ZnAg14Au (Amm2), neutral v_Ag defect (site 3 of 7), supercell size: 32 atoms, reference: pure elements / HSE (remark: doubtful: it includes the strain energy of another functional's geometry) / formation energy 0.66 eV
Al4CN2O (I-42m), neutral C_N defect, calculated in a cell of 40 atoms / AM05 / net spin moment of the cell 0.998 μB / largest spin moment on one atom 0.206 μB
hexagonal perovskite cesium trichlorovanadate(II), (11-20) surface, 10.8 Å slab / PBEsol+DMFT (remark: not the ground state) / largest lasting moment of a d shell in the paramagnet 2.953 μB / largest instantaneous moment of a d shell 3.029 μB
Ag2BeSiSe4 (I-4) / GGA-PBEsol / transverse speed of sound in a polycrystal 1.923 km/s / elastic Debye temperature 230.9 K
Ti5Se4 (I4/m), Ta substituting for Ti (12-fold site), 1 in 15 / optB88-vdW (remark: doubtful: it includes the strain energy of another functional's geometry) / substitution energy 0.57 eV
Cs3H2F (Immm) / r²SCAN / volume 30.2 Å³/atom
(100)-oriented Sc4AsSe3 surface (I4/mmm), 5.4 Å slab / vdW-DF2 (remark: doubtful: it includes the strain energy of another functional's geometry) / surface energy 0.36 J/m2
Mo2WSe3Te3, neutral Te_Se defect (next to 3 Mo) in a sheet, calculated in a cell of 27 atoms / r²SCAN (remark: doubtful) / ionization energy 5.03 eV